Computed values

r2SCAN+rVV10 gives K2LiAlAs2 (Ibam) an atomic volume of 24.4 A^3/atom.